First-principles data

1. BeO [P6_3/m, hexagonal]: DFT (r2SCAN) shear modulus (Hill average) 105.1 GPa, Young's modulus (Hill average) 263.4 GPa, energy relative to the P42/mnm structure 55.11 meV/atom, Poisson's ratio (Hill average) 0.253, longitudinal speed of sound in a polycrystal 11.15 km/s [experiment: BeO (P63mc): Young's modulus = 345 GPa (sintered ceramic), Poisson's ratio = 0.26 (ceramic, 99.5% BeO); BeO (bromellite, P63mc): shear modulus = 162 GPa (298 K), longitudinal speed of sound = 12.05 km/s (polycrystal, 298 K, ultrasonic interferometry)]
2. Mg3Sb2O8 [R-3m, rhombohedral]: DFT (r2SCAN) density 4.758 g/cm³, mean distance to the nearest neighbour 1.931 Å, lattice constant a 6.138 Å, lattice constant c 14.26 Å, mean distance from the Sb site to its 4 nearest neighbours 1.886 Å